Simulation summary

Within DFT (r2SCAN), a (011)-oriented surface of MnVO4 (manganese vanadium oxide) [Cmcm] is found to have a surface energy γ of 0.43 J m⁻².